RbCrSe2 (P-3m1); HSEsol; net magnetization 0.75 μB per atom
MgInBi(110) surface (F-43m), 12.4 Å thick film; HSEsol (remark: doubtful); work function Φ 3.90 eV
Mg3HgTe3Se (R3m); PBEsol+D3; atomic volume 30.7 Å³ per atom
Hg2MgZnSe4 (I-4); OFR2; alloy formation enthalpy from the I-42d parent compounds HgZnSe2 and HgMgSe2 2.626 meV/atom